Computed values

RPBE//rev-vdW-DF2 run on reaction Rh(cod)Cp(g) + 29 N2O(g) → Rh(s) + 13 CO2(g) + 11/2 H2(g) + 29 N2(g) + 3 H2O(g), cod: 1,5-cyclooctadiene (remark: this method missed its lab check, putting depositions too far uphill) finished: electronic contribution to the reaction energy = -69.50 eV, reaction free energy at 200 °C with each gas at 1 bar = -86.02 eV, reaction free energy at 300 °C with each gas at 1 bar = -88.99 eV, reaction free energy at 400 °C with each gas at 1 bar = -92.02 eV
RPBE//rev-vdW-DF2 run on the reaction Mo(CH2CHCHCH2)3(g) + 3/2 (CH3)2NNH2(g) → Mo(s) + 3/2 CH3NCH2(g) + 21/4 C2H4(g) + 3/2 HCN(g) (remark: this method missed its lab check, putting depositions too far uphill) finished: electronic contribution to the reaction energy = 0.76 eV, reaction free energy at 200 °C with each gas at 1 bar = -4.53 eV, reaction free energy at 300 °C with each gas at 1 bar = -5.52 eV, reaction free energy at 400 °C with each gas at 1 bar = -6.51 eV
optB88-vdW//rev-vdW-DF2 run on reaction Ru(CH3)Cp(CO)2(g) + chd(g) → Ru(s) + C6H6(g) + CpH(g) + 2 CO(g) + CH4(g), chd: 1,3-cyclohexadiene (remark: this method missed its lab check, putting depositions too far uphill) finished: electronic contribution to the reaction energy = 0.71 eV, reaction free energy at 200 °C with each gas at 1 bar = -1.46 eV, reaction free energy at 300 °C with each gas at 1 bar = -1.87 eV, reaction free energy at 400 °C with each gas at 1 bar = -2.27 eV
r²SCAN+rVV10//rev-vdW-DF2 run on reaction 2 Ir(CH2CHCH2)(CO)3(g) + 11 AlH3(N(CH3)3)(g) → Ir2Al9(s) + 2 AlH2(CH2CHCH2)(g) + 11 N(CH3)3(g) + 6 CO(g) + 29/2 H2(g) (remark: this method missed its lab check, putting depositions too far uphill) finished: electronic contribution to the reaction energy = 0.15 eV, reaction free energy at 200 °C with each gas at 1 bar = -13.18 eV, reaction free energy at 300 °C with each gas at 1 bar = -15.73 eV, reaction free energy at 400 °C with each gas at 1 bar = -18.29 eV
RPBE//rev-vdW-DF2 run on reaction Ir(MeCp)(chd)(g) + 9/4 (CH3)3CNH2(g) → Ir(s) + 75/8 C2H4(g) + 9/4 HCN(g), chd: 1,3-cyclohexadiene (remark: this method missed its lab check, putting depositions too far uphill) finished: electronic contribution to the reaction energy = 7.44 eV, reaction free energy at 200 °C with each gas at 1 bar = -0.17 eV, reaction free energy at 300 °C with each gas at 1 bar = -1.57 eV, reaction free energy at 400 °C with each gas at 1 bar = -2.96 eV
optB88-vdW//rev-vdW-DF2 run on reaction 2 Al(CH3CH(CH2)CH3)3(g) + RhCp(CO)2(g) → RhAl(s) + AlCp(g) + 6 CH3C(CH2)CH3(g) + 2 CO(g) + 3 H2(g) (remark: this method missed its lab check, putting depositions too far uphill) finished: electronic contribution to the reaction energy = 4.18 eV, reaction free energy at 200 °C with each gas at 1 bar = -3.03 eV, reaction free energy at 300 °C with each gas at 1 bar = -4.32 eV, reaction free energy at 400 °C with each gas at 1 bar = -5.61 eV
r²SCAN+rVV10//rev-vdW-DF2 run on the reaction Mo(C6H6)2(g) + 2 SiH3CH3(g) → MoSi2(s) + 2 C6H6(g) + C2H2(g) + 5 H2(g) (remark: this method missed its lab check, putting depositions too far uphill) finished: electronic contribution to the reaction energy = 1.07 eV, reaction free energy at 200 °C with each gas at 1 bar = -2.29 eV, reaction free energy at 300 °C with each gas at 1 bar = -2.88 eV, reaction free energy at 400 °C with each gas at 1 bar = -3.48 eV